Crystal & Space group & Case & Method & Remark & E_form [eV per atom] \\
\hline
HfNb2V3N6 & P3m1, no. 156 & - & DFT (PBEsol) & doubtful: it includes the strain energy of another functional's geometry & -1.33 \\
ordered Hf0.5Zr0.5N & P-3m1, no. 164 & 38% unlike-species pairs, P-3m1 ordering & PET-OMat-S (machine-learned potential) & - & -1.77 \\